Computed values

Task: estimate the r²SCAN result for the Ti-Rh-In compound TiRh4In3 (Im-3m, no. 229).
Answer: average formation energy E_f for a vacancy set 0.79 eV

Q: What does r²SCAN give for trigonal bismuth phosphate?
A: The hole polaron level above the VBM is 2.36 eV and the self-trapped hole (STH) binding energy is 0.84 eV.

Q: What does r2SCAN+rVV10 give for Ga2AsSe (P4/mmm)?
A: The shear modulus is 51 GPa and the modulus of elasticity in tension is 127 GPa.

Q: What does r²SCAN give for NiGa2 (I4/mmm)?
A: The crystallographic density Dx is 7.40 g/cc, the energy relative to competing phases is 30 meV per atom, the energy of cohesion is 3.78 eV atom⁻¹ and the density of states at the Fermi level is 0.36 per eV per atom.

Q: What does band alignment (HSE06, as a correction to r2SCAN) give for the (111) surface of Ba2ZnTeO6 (Fm-3m)?
A: The electron barrier height Φe from cubic SiC calculated with HSE06 is 1.35 eV, the HSE06 VBO for holes coming from cubic SiC is -0.82 eV and the lowest carrier injection barrier from cubic-phase SiC calculated with HSE06 for the lowest-energy facet is -0.82 eV.

Task: estimate the r2SCAN+rVV10 result for orthorhombic potassium calcium chloride.
Answer: bulk modulus B 27 GPa

Task: estimate the r2SCAN+U result for a (01-1) slab of yttrium tungsten molybdenum oxide Y16WMo15O48 (P-1, no. 2).
Answer: specific surface energy 1.66 J/m2

Task: estimate the HSE result for wurtzite-derived orthorhombic zinc tin nitride (Pna2_1, no. 33).
Answer: calculated direct gap Eg^dir 1.34 eV and calculated Eg (with SOC) 1.34 eV

Q: What does r²SCAN give for a neutral Ca vacancy (VCa) in Ca-Ag compound Ca2Ag5 (Ibam, no. 72)?
A: The change in net spin moment caused by a single vacancy is 0.00 Bohr magnetons.

Task: estimate the r²SCAN result for a dilute Nb impurity in zirconium aluminum carbide Zr4AlC3 (P6_3/mmc, no. 194).
Answer: solution enthalpy ΔH_sol of niobium -0.35 eV, solution energy of Nb at the solubility limit -0.04 eV and ΔV per Nb atom -4.7 Å^3

Task: estimate the DD-RSH-CAM with spin-orbit coupling result for Ag2 Na1 S4 Sb1 (P3_221, no. 154).
Answer: calculated Eg^dir − Eg (DD-RSH-CAM) 0.21 eV

Task: estimate the r²SCAN result for a (10-10) slab of Lu-Pt compound Lu3Pt4 (R-3, no. 148).
Answer: WF 3.55 eV